DFT results

[DFT-r2SCAN] orthorhombic antiperovskite Ca3PN: strongest infrared line = 346 cm-1, strongest infrared line's intensity = 1000 km/mol, total infrared intensity = 4960 km/mol, highest polar longitudinal frequency = 505 cm-1
[r2SCAN+rVV10 and r2SCAN] BaSr2Te3 (P-3m1): strongest infrared line = 116 cm-1, strongest infrared line's intensity = 550 km/mol, total infrared intensity = 913 km/mol, highest polar longitudinal frequency = 160 cm-1
[r2SCAN+rVV10 and r2SCAN] elpasolite Cs2LiYCl6 (Fm-3m): strongest infrared line = 214 cm-1, strongest infrared line's intensity = 1139 km/mol, total infrared intensity = 2180 km/mol, highest polar longitudinal frequency = 306 cm-1
[DFT-r2SCAN] SrBiSbO6 (P-31c): strongest infrared line = 482 cm-1, strongest infrared line's intensity = 2595 km/mol, total infrared intensity = 5308 km/mol, highest polar longitudinal frequency = 649 cm-1
[r2SCAN+U and HSE06] nickel metaphosphate (NiP2O6) (C2/c): strongest infrared line = 888 cm-1, strongest infrared line's intensity = 1520 km/mol, total infrared intensity = 6827 km/mol, highest polar longitudinal frequency = 1352 cm-1
[r2SCAN+rVV10 and r2SCAN] Cd2ZnTe3 (Cc): strongest infrared line = 145 cm-1, strongest infrared line's intensity = 145 km/mol, total infrared intensity = 766 km/mol, highest polar longitudinal frequency = 190 cm-1
[r2SCAN+rVV10 and r2SCAN] C18H6Mg3O12 (R-3): strongest infrared line = 1379 cm-1, strongest infrared line's intensity = 5685 km/mol, total infrared intensity = 18675 km/mol, highest polar longitudinal frequency = 3166 cm-1
[r2SCAN+U and HSE06] ZnCo2F6 (P-31m): strongest infrared line = 378 cm-1, strongest infrared line's intensity = 868 km/mol, total infrared intensity = 2015 km/mol, highest polar longitudinal frequency = 516 cm-1